Calculations on the gas-phase dissociative ionization e⁻ + SiHMe2 → SiMe2 + H⁺ + 2 e⁻ with r²SCAN-D4//ωB97X-D3(BJ) (remark: not checked against measurements) yield a thermochemical onset at 0 K of 16.65 eV.